DFT results

orthorhombic KRbCrH₅ (space group Pmmm, orthorhombic)
functional: HSE06
remark: not the ground state
magnetic moment: 0.4 μ_B/atom